First-principles data

| crystal | method | remark | harmonic free energy of adsorption at 10 Pa (200 °C) [eV] | harmonic free energy of adsorption at 10 Pa (300 °C) [eV] | harmonic free energy of adsorption at 10 Pa (400 °C) [eV] |
|---|---|---|---|---|---|
| CH4 on Mo(111) | rev-vdW-DF2 | this method missed its lab check on binding energies | 0.66 | 0.82 | 0.98 |
| surface-bound H2 on silicon-terminated C54-TiSi2(111) | rev-vdW-DF2 | this method missed its lab check on binding energies | 0.62 | 0.74 | 0.87 |
| CH3I on the Si-terminated (111) surface of CoSi2 | rev-vdW-DF2 | this method missed its lab check on binding energies | 0.67 | 0.89 | 1.10 |
| (CH3)3CNH2 on the Si-terminated (110) surface of Mo5Si3 | r²SCAN+rVV10//rev-vdW-DF2 | the same calculation in rev-vdW-DF2 missed its lab check on binding energies | 0.22 | 0.49 | 0.75 |